Computed values

Calculations on the AbA BcB CbC AcA polytype of 4-layer MoS2 (sites lettered from the bottom, anions in capitals) with optB86b-vdW (remark: not checked against measurements; this method probably binds layers somewhat too strongly) yield an interlayer adhesion energy per interface of 25.26 meV/Å². Calculations on a bilayer of PtSSe (Se-Pt-S from the bottom) on GaS sliding from AbbA BaC to AbbA CbA stacking (sites lettered from the bottom, anions in capitals, strained to a common lattice) with r2SCAN+rVV10 (remark: not checked against measurements) yield an interlayer binding energy (in AbbA BaC stacking) of 16.23 meV/Å², a sliding barrier out of AbbA BaC stacking of 16.06 meV per unit cell, a sliding barrier per area (out of AbbA BaC stacking) of 1.438 meV/Å² and a ΔE_slide from AbbA CbA stacking of 10.57 meV per unit cell. Calculations on PtSSe over SnS2 (S, Pt and Se planes from the bottom up) under AbC AcB-to-AbC BaC sliding (sites lettered from the bottom, anions in capitals, strained to a common lattice) with DFT-LDA (remark: not checked against measurements; the LDA lacks long-range dispersion) yield an interlayer binding energy per area in AbC BaC stacking of 12.79 meV/Å². Calculations on a 3-layer stack of BN in Ab Bc Ab stacking (sites lettered from the bottom, anions in capitals) with optB86b-vdW (remark: not checked against measurements; this method probably binds layers somewhat too strongly) yield an interlayer adhesion energy per interface of 24.96 meV/Å². Calculations on a 5-layer stack of WSe2 in AbA BcB CaC AcA BaB stacking (sites lettered from the bottom, anions in capitals) with optB86b-vdW (remark: not checked against measurements; sensitive to the choice of valence shells) yield an interlayer adhesion energy per interface of 24.99 meV/Å². With rev-vdW-DF2, we obtain for a 3-layer stack of H-MoTe2 in AbA BcB AbA stacking (sites lettered from the bottom, anions in capitals) (remark: not checked against measurements; sensitive to the choice of valence shells) an interlayer adhesion energy per interface of 22.73 meV/Å². With rev-vdW-DF2, we obtain for a bilayer of GaSe-type GaInTe2 (Te-Ga-In-Te from the bottom) on GaSe-type GaInTe2 (Te-In-Ga-Te from the bottom) sliding from AbbA BaaB to AbbA CbbC stacking (sites lettered from the bottom, anions in capitals) (remark: not checked against measurements; sensitive to the choice of valence shells) an interlayer binding energy (in AbbA CbbC stacking) of 16.10 meV/Å², an energy barrier for interlayer sliding away from AbbA CbbC stacking of 32.33 meV per unit cell, a sliding barrier per area (out of AbbA CbbC stacking) of 2.112 meV/Å², a ΔE_s per unit cell, starting from AbbA BaaB stacking of 17.60 meV per unit cell and a peak interlayer shear stress (out of AbbA CbbC stacking) of 432 MPa. With optB86b-vdW, we obtain for single-layer MoSe2 stacked on polar single-layer CuBiP2Se6 (2×2 on 1×1 cells, the polar layer strained to fit, the polar layer's dipole towards MoSe2, which lies on its side with the Cu) (remark: not checked against measurements; sensitive to the choice of valence shells) an interlayer cohesive energy of 21.18 meV/Å² and a distance from the top atomic plane of the lower layer to the bottom atomic plane of the upper layer of 3.300 Å.